| Compound | Case | Method | Remark | Result |
|---|---|---|---|---|
| aqueous-phase scission of the silicon–oxygen bond in Si(OH)<sub>2</sub>F-OSi(OH)<sub>3</sub> (a molecular model for SiO<sub>2</sub>) by the F⁻ ion | plus 3 explicit H2O, etchant conc. 1 M, proceeding associatively | ωB97M-V/C-PCM//B3LYP-D4 | this method missed its lab check; the change with temperature is unreliable | log₁₀(k<sub>TST</sub>/s⁻¹) per bond (80 °C, [etchant] = 1 M) 3.9 |
| wurtzite-structure GaN with 16.7% of its cation sites occupied by Sc | (0001) layer under equibiaxial strain of -3%, one Ga<sub>40</sub>Sc<sub>8</sub>N<sub>48</sub> special quasi-random cell, domain-wall-free polarity inversion through the h-BN-like layered structure | HSE06 on r2SCAN+rVV10 geometries | - | calculated energy gap (at the transition state) 2.66 eV |
| fcc Rh(100) with one surface Rh vacancy per cell | in-plane cell area 116 Å² | r2SCAN | not checked against measurements | share of surface-reflected electrons that conserve k∥ 0.70; R<sub>inter</sub> (fraction of electrons reflected into another band) 0.34 |
| splitting of chemisorbed SiH<sub>2</sub>F into adsorbed SiHF and a hydrogen adatom on Si-terminated C54-type TiSi<sub>2</sub>(111) | - | harmonic transition-state theory on r2SCAN+rVV10//rev-vdW-DF2 | the same calculation in rev-vdW-DF2 missed its lab check on barriers | base-10 logarithm of the forward reaction rate constant in s⁻¹ at 200 °C 11.4; base-10 logarithm of the forward reaction rate constant in s⁻¹ at 300 °C 11.7; base-10 logarithm of the forward reaction rate constant in s⁻¹ at 400 °C 11.9; log10 of the reverse reaction rate per site in s⁻¹ at unit coverages and 300 °C 8.5 |